trigonal PbBeZn2Te4 (No. 156); DFT-HSE06; average volume per atom: 31 A^3/atom